Calculated properties

[PBE] cubic Ni5 S8 in F-43m, (100) facet, ISPIN = 1: surface energy = 0.30 J/m2